First-principles data

Calculations on tetragonal Ba3Nb2O6N (space group I4/mmm, No. 139) with r²SCAN yield a mass per unit volume of 6.46 g/cm3, an E_coh of 6.24 eV/atom and a density of states at the Fermi level of 0.18 per eV per atom.

Calculations on rhombohedral In2Ti2Nb2N3 (space group R-3m, No. 166) with r²SCAN yield a mass per unit volume of 7.47 g/cm3, an E_coh of 5.76 eV/atom and a density of states at the Fermi level of 0.323 per eV per atom.

With r2SCAN+rVV10, we obtain for orthorhombic CdF2·2H2O (space group C2221, No. 20) a mass per unit volume of 3.81 g/cm3, a decomposition energy (negative if stable) of 25 meV per atom and an E_coh of 3.55 eV/atom.

With r²SCAN, we obtain for trigonal calcium sulphite (space group P-3, No. 147) a mass per unit volume of 2.92 g/cm3, a decomposition energy (negative if stable) of 51 meV per atom and an E_coh of 5.06 eV/atom.

With r²SCAN, we obtain for orthorhombic strontium tellurate (space group Pbcn, No. 60) a mass per unit volume of 5.01 g/cm3, a decomposition energy (negative if stable) of -112 meV per atom and an E_coh of 4.53 eV/atom.

With r²SCAN, we obtain for monoclinic Ac2GaAlO6 (space group P21/m, No. 11) a mass per unit volume of 7.72 g/cm3, a decomposition energy (negative if stable) of 149 meV per atom and an E_coh of 6.19 eV/atom.

Calculations on triclinic ordered Ge0.75Si1.25B5 (space group P1, No. 1) with r²SCAN yield a mass per unit volume of 3.18 g/cm3, a decomposition energy (negative if stable) of 34 meV per atom and an E_coh of 5.65 eV/atom.

Calculations on monoclinic CsGa3Te4 (space group P2/m, No. 10) with r2SCAN+rVV10 yield a mass per unit volume of 5.01 g/cm3, a decomposition energy (negative if stable) of 41 meV per atom and an E_coh of 3.10 eV/atom.